First-principles data

crystal & symmetry & system & method & remark & result \\
\hline
Mg4IrCu2 & - & (0001) film, about 14 Å thick (on the ordered crystal's own axes), with Al for the outermost Mg & DFT-r2SCAN & - & electron work function 4.48 eV \\
UOS (uranium oxysulfide) & P4/nmm & As$_{\mathrm{S}}$, 1 out of 8 & DFT-r2SCAN & doubtful: it includes the strain energy of another functional's geometry & energy of substitution 2.43 eV \\
MoPt$_5$ & P$\bar{6}$2m & (10$\bar{1}$0) face, t$_{film}$ = 16.6 Å & r2SCAN+SOC & doubtful: it includes the strain energy of another functional's geometry & surface energy σ 2.08 J/m^2 \\
K$_2$CaCdSb$_2$ & P$\bar{4}$m2 & Zn$_{\mathrm{Cd}}$, 1 out of 4 & DFT-HSE06 & - & energy of substitution 0.38 eV \\